Calculated properties

Crystal, Space group, Theory, Result
Bi2CuSr6, P-62m, r2SCAN+rVV10, ΔHf -0.6 eV/atom
La2Ni2Ga, Cmmm, DFT (r2SCAN), PDOS(EF) of lanthanum 5d orbitals per eV per atom of La 0.61; PDOS(EF) of lanthanum 4f orbitals per eV per atom of La 0.085; PDOS(EF) of nickel 3d orbitals per eV per atom of Ni 0.35; PDOS(EF) of gallium 4s orbitals per eV per atom of Ga 0.036; PDOS(EF) of gallium 4p orbitals per eV per atom of Ga 0.52
Pd5Ba2Si4, Fmmm, DFT (r2SCAN), plasma frequency 4.05 eV; root mean square (RMS) electron velocity on the Fermi surface 5.50 ×10⁵ m/s; interconnect figure of merit ρλ 17.1 ×10⁻¹⁶ Ω m²; smallest intraband plasma frequency 3.67 eV; maximum plasma frequency 4.29 eV; ρ0λ along the best axis 15.0 ×10⁻¹⁶ Ω m²
V4Fe5Al, P4/mmm, DFT (r2SCAN), nearest-neighbour bond length d(V–Fe) 2.44 angstrom; nearest-neighbour bond length d(Fe–Al) 2.55 angstrom
CoMgKCl5, C2/c, r2SCAN+U+rVV10, main component Vzz of the EFG tensor at K 1.99 ×10²¹ V/m²; η of the EFG at K 0.19; magnitude of e²qQ/h at the K site 2.90 MHz; highest NQR transition frequency for K 1.46 MHz; main component Vzz of the EFG tensor at Mg -1.44 ×10²¹ V/m²; η of the EFG at Mg 0.49
LiPd6Si4, P-6m2, DFT (r2SCAN), plasma frequency 3.50 eV; root mean square (RMS) electron velocity on the Fermi surface 5.52 ×10⁵ m/s; interconnect figure of merit ρλ 24.1 ×10⁻¹⁶ Ω m²; smallest intraband plasma frequency 3.24 eV; maximum plasma frequency 3.96 eV; ρ0λ along the best axis 18.9 ×10⁻¹⁶ Ω m²
RuY6Se5, C2/m, DFT (r2SCAN), number of 4d electrons per yttrium atom in filled states 2.0; number of 4d electrons per ruthenium atom in filled states 7.4; DOS-weighted average of E − EF over occupied Ru 4d states -2.21 eV; number of 4p electrons per selenium atom in filled states 4.7; DOS-weighted average of E − EF over occupied Se 4p states -4.67 eV
BiSnSr4, P4/mmm, DFT (r2SCAN), incompressibility 27 GPa
In2Pt9W, P4/mmm, DFT (r2SCAN), B 235 GPa
In3Ir5, Cmmm, DFT (r2SCAN), C11 289 GPa; C12 194 GPa; C13 200 GPa; C22 316 GPa; C23 168 GPa; C33 323 GPa
GaMg2AgS4, I-42m, hybrid DFT (HSE06), calculated direct gap Eg^dir 3.33 eV; calculated SOC-corrected band gap 3.25 eV
Al4PdLaGe2, R-3m, DFT (r2SCAN), "ħω_p (intraband, unscreened) 3.43 eV; smallest principal Drude plasma energy ħω_p 2.32 eV; lowest bulk plasmon energy 15.06 eV; solar absorptance of an opaque sample 50 %; visible transmittance T_vis at a film thickness of 10 nm 18 %; spectral width of the hyperbolic regime 0.00 eV"